First-principles data

RPBE run on the (30-32)[1-210] symmetric tilt grain boundary in hcp Ru (remark: not checked against measurements) finished: work of separation = 4.18 J/m²
rev-vdW-DF2 run on atomic fluorine occupying a subsurface interstice of aluminum/cobalt-terminated CoAl(110), 1.5 F atoms/nm², most stable site 2.15 to 4.3 Å deep (remark: this method missed its lab check on pure metals) finished: absorption energy (F taken from gaseous HF minus ½ H2, negative if exothermic) = 3.29 eV, energy relative to F on the surface = 4.20 eV
RPBE on rescaled r²SCAN geometries run on cubic Cu (Fm-3m), substitutional-interstitial Mn-N pair (Mn on the Cu site), 108-site supercell, 1.85 Å apart, sharing 4 host neighbours, N beside 5 Cu (remark: not checked against measurements) finished: binding energy (positive if they attract) = 0.664 eV
B2GP-PLYP-D3(BJ)//ωB97X-D3(BJ) run on gas-phase dissociation InHEt2 → InEt2 + H (remark: not checked against measurements) finished: bond dissociation energy at 0 K = 2.88 eV
RPBE run on Ni2Ga3 (P-3m1) (remark: not checked against measurements) finished: product ρλ of resistivity and mean free path (constant mean free path, along a) = 12.0 ×10⁻¹⁶ Ω m², product ρλ of resistivity and mean free path (constant mean free path, along c) = 19.2 ×10⁻¹⁶ Ω m², product ρλ of resistivity and mean free path (constant mean free path, averaged over directions) = 13.7 ×10⁻¹⁶ Ω m²
HSE06 hybrid DFT run on fluorine-on-oxygen substitutional defect in amorphous indium-gallium-zinc oxide (In:Ga:Zn molar ratio of 1:3:2), at an O site originally bonded to Ga at 1.86 Å, Ga at 1.87 Å, Ga at 2.19 Å, In at 2.30 Å, Fermi level at the conduction band minimum, against ½F2 and ½O2 (remark: a learned potential made the glass; not checked against measurements; one site in one model) finished: formation energy (charge +1) = -0.27 eV
r²SCAN+rVV10 run on hydroxylated (0001) surface of α-Al2O3 with a bridging OH density of 15.3 nm⁻², reaction O-AlMe2* + O3 → O-AlMe(OOOMe)* (oxidant's insertion; following O-H* + AlMe3 → O-AlMe2* + CH4; the grafted Al is bonded to one O and one OH of the surface), 1.37 nm² cell (remark: not checked against measurements; a barrierless path may exist; a lower path may exist; a spin crossing wasn't calculated; its electronic state is in doubt; one determinant describes ozone poorly; the surface has already gained unpaired spins) finished: activation barrier (from the adsorbed state) = 0.24 eV, overall barrier (largest rise from any state to a later one) = 0.24 eV
LAK on r²SCAN geometries run on amorphous InGaZnO4, O atom (bonded to 1 In, 1 Ga and 1 Zn; to 1 In, 1 Ga and 2 Zn without the defect; 2.69 Å from the defect) at an O vacancy holding one H (charge -1; as H on metal; the missing O was bonded to 1 In, 1 Ga and 1 Zn; nearest metals Zn at 2.0 Å, In at 2.1 Å, Ga at 2.2 Å, Ga at 2.6 Å and Ga at 2.9 Å) (remark: such values missed their lab check; a learned potential made the glass; it may ionize in a larger cell; metals trap two of the electrons, and in HSE06 such forms are almost never as stable as charge +1; the sign means little, as η is near 1) finished: quadrupole coupling C_Q of ¹⁷O = 3.10 MHz
DFT (PBEsol) run on Hf0.5Zr0.5O2:Sc (Pca2₁, 6.25% cation-site substitution, 1.56% of O sites vacant for charge balance), (001) film at +2% biaxial strain, one quasi-random Hf15Zr15Sc2O63 cell, lowest unconstrained path found for polarization reversal in 32 formula units (remark: not checked against measurements; the path passes a structure below both polar states) finished: switching barrier = 12.8 meV per formula unit
r²SCAN+rVV10 run on tetragonal PbTiO3 with Bi replacing Pb at a head-to-tail 90° (101) domain wall, charge +1, defect at (0, 0, 0) of the non-polar parent's cell, one defect per 89 Å² of wall finished: shortest bond of Bi (at its best place at the wall) = 2.26 Å, Bader charge of Bi (at its best place at the wall) = 1.96 e, shortest bond of Bi (in its preferred domain) = 2.26 Å, Bader charge of Bi (in its preferred domain) = 1.97 e
TASK run on C dangling bond (backed by three Si, a C adatom on the hollow site) near the interface of SiO2 on the polar faces of 4H-SiC (model 4), 0.4 Å into the amorphous SiO2 from interface 1, the Si face, (0001), of 4H-SiC against SiO2 (remark: one site in one model; the same calculation in HSE06 missed its lab check) finished: effective correlation energy U (charge 0) = 1.87 eV
HSE06 on r²SCAN+rVV10 geometries run on a free-standing (111) film of 2 cation layers cut from polar orthorhombic (Pca21) ZrO2, polar axis c, with 1 × (OH⁻ added on the positive face and H⁺ added on the negative face) per 46 Å² cell (remark: not checked against measurements; sensitive to the arrangement of H; the k-mesh can miss a band edge) finished: ionisation energy (polarization's positive face) = 7.26 eV, ionisation energy (polarization's negative face) = 6.92 eV, electron affinity (polarization's positive face) = 2.14 eV, electron affinity (polarization's negative face) = 1.79 eV, calculated band gap (counting any surface states) = 5.1 eV
HISS run on threefold-coordinated As with a dangling bond (bonded to one Al, one Ga and one In) near the interface of Al2O3 on As-terminated (001) In0.5Ga0.5As, 0.8 Å into the In0.5Ga0.5As from interface 2, the lower As-terminated (001) face of In0.5Ga0.5As against Al2O3 (remark: one site in one model; the defect moves or rebonds away from this site; the same calculation in HSE06 failed its lab check on Si and SiC) finished: transition level above valence band of In0.5Ga0.5As (+1/-1) = 0.56 eV
HSE06 on r²SCAN geometries run on amorphous In-Ga-Zn oxide (In:Ga:Zn = 2:1:3), In atom (bonded to 5 O; 3.23 Å from the defect) at an O vacancy holding one H (charge +1; as H on metal; the missing O was bonded to 2 In and 2 Zn; nearest metals In at 1.9 Å, Zn at 1.9 Å, In at 2.4 Å, Zn at 2.4 Å and Zn at 3.7 Å) (remark: such values missed their lab check, which had only other elements; a learned potential made the glass) finished: quadrupole coupling C_Q of ¹¹⁵In = -277 MHz
transition-state theory on r²SCAN+rVV10 run on Si(100)-(2×1), with one H on each dimer atom, reaction GeH4 → GeH3* + H* (opening one of the surface's Si-Si bonds), 1.18 nm² cell, gas at 10 Pa (remark: this method missed its lab check on sticking probabilities) finished: Arrhenius activation energy of the reaction from the adsorbed state (250 °C) = 2.27 eV, log10 of the prefactor of the reaction from the adsorbed state in s⁻¹ (250 °C) = 12.5, log10 of the rate constant of the reaction from the adsorbed state in s⁻¹ (250 °C) = -9.4, log10 of the reverse rate constant in s⁻¹ (250 °C) = -10.2, log10 of the reaction probability per collision (250 °C) = -22.7
RPBE//rev-vdW-DF2 run on scission of surface-bound CH3C(C)NC into surface-bound CH3CC and CN on Ni(111) (remark: not checked against measurements) finished: reaction energy (each species adsorbed separately) = 0.34 eV
HSE06 on r²SCAN+rVV10 geometries run on tetragonal (P42/nmc) HfO2 with Ce on 12.5% of the cation sites, with the dopants clustered on neighbouring sites, stress-free, Hf28Ce4O64 cell (remark: not checked against measurements; the tetragonal cell is distorted, and is tetragonal only on average) finished: highest filled level relative to the polar Pca21 phase's (aligned at the anions) = -0.07 eV, lowest empty level relative to the polar Pca21 phase's (aligned at the anions) = -0.03 eV
r²SCAN+rVV10 run on one Zn atom on free-standing monolayer 1T-PtSe2 with two Se vacancies, one in each face and as close as they can be, where it lands finished: Bader charge of Zn = 0.58 e, Hirshfeld moment of Zn = 0.00 μB, net spin moment = 0 μB, shortest Zn-Pt distance = 2.39 Å
r2SCAN meta-GGA run on amorphous InGaO_x (In/Ga = 1/1), Ga atom (bonded to 4 O at 1.83 to 1.94 Å), defect-free, quenched sample 1 (remark: such values missed their lab check; a learned potential made the glass) finished: quadrupole coupling C_Q of ⁷¹Ga = 12.9 MHz, field-gradient asymmetry η = 0.27
r2SCAN meta-GGA run on wurtzite ZnO (P6_3mc), V_Zn-S_O, charge -2, atom: S with 3 Zn at 2.24 to 2.25 Å, part of the defect finished: Bader charge of S (ground state) = -0.90 e
HSE06 ΔSCF on r²SCAN+rVV10 geometries run on amorphous SiO2 with a surface OH density of 4.1 nm⁻², surface O atom (bonded to Si, and to Si of the adsorbate; 0.4 Å below the adsorbate-free surface's top heavy atom) beside the adsorbed product of the step O-H* + SiH2(NHtBu)2 → O-SiH2(NHtBu)* + tBuNH2, coverage 0.69 per nm² (remark: its lab check passed, but had no case like this; one small patch, and a learned potential made the glass; the surface is metastable, as it has a lower form; the product may have lower forms) finished: core-level O 1s binding energy (from the vacuum level of the adsorbate-free surface, calibrated to one measured line) = 538.00 eV, core-level O 1s binding-energy shift (relative to the substrate's own line) = -0.17 eV
r²SCAN+rVV10 run on clean Mo(110) surface, C atom (in C4H10AlO; bonded to 3 H and C; 3.7 Å above the adsorbate-free surface's top heavy atom) of reacted AlMe2(OiPr) (split into C4H10AlO (on Mo) and CH3 (on Mo)), coverage 0.89 per nm² (remark: other products may be lower) finished: shortest bond length C-H = 1.09 Å, longest bond length C-H = 1.10 Å, bond length C-C = 1.51 Å
optB88-vdW//rev-vdW-DF2 run on reaction Rh(CH2CHCH2)3* + H* → Rh(CH2CHCH2)2* + CH3CHCH2* on Rh(111) precovered with 5.1 H per nm², 1.57 nm² cell (remark: the same calculation in rev-vdW-DF2 missed its lab check on clean surfaces' barriers; a lower path, on which other bonds change too, may exist; only an estimate, as no saddle converged) finished: activation barrier from the separately adsorbed reactants = 0.50 eV
rev-vdW-DF2//r²SCAN+rVV10 run on OH-terminated amorphous Ta2O5 (4.7 OH nm⁻²), reaction MoCl5 → MoCl4* + Cl* at a full inhibitor layer of butanethiol (bound by BuSH + OH* → C4H9S* + H2O; 3.1 per nm²), 1.27 nm² cell (remark: not checked against measurements; an unconfirmed saddle; one patch of a glass that a learned potential made; the slab has a lower form) finished: activation barrier (from the adsorbed state) = 1.22 eV